According to r²SCAN+rVV10, SrVAsO6 [P312] has a theoretical Eg (direct) of 2.107 eV. In experiments on unstrained LaAlO3 (perovskite, R-3c), the band gap is 5.6 eV. At the AM05 level, lanthanum aluminate [Pm-3m, no. 221] (with the lattice vectors of LaTiO3) shows a theoretical Eg (direct) of 3.451 eV. At the HSE06 level, lithium aluminate [P63/mmc, no. 194] (12 GPa) shows a theoretical Eg (direct) of 6.087 eV and a harmonic mean of the directional hole effective masses of 1.194 m0. At the HSEsol level, ZnTl3AsSe4 [P1] (+1% biaxial strain in the (001) plane) shows a theoretical Eg (direct) of 0.681 eV. According to DD-RSH-CAM, CH3BrClF [Pnma] has a theoretical Eg (direct) of 6.403 eV. According to LDA, Ba2ZnAsBi [P21/m] (-1% biaxial strain in the (010) plane) has a theoretical Eg (direct) of 0.254 eV. According to DD-RSH-CAM, Mg2RuH6 [Fm-3m] (at 3 GPa) (remark: doubtful: the k-points may have missed a band edge, or a crossing of bands) has a theoretical Eg (direct) of 5.511 eV. At the HSE06 level, ordered In0.2Ga0.8P0.4As0.6 [Imm2, no. 44] shows a theoretical Eg (direct) of 1.456 eV.